Calculated properties

* GaBiO4 [No. 152], (0001) in-plane biaxial strain of +3%, no out-of-plane cell relaxation: r²SCAN average electron effective mass 0.47 m0
* Ga3PAs2 [Cm]: GGA-PBE average electron effective mass 0.04 m0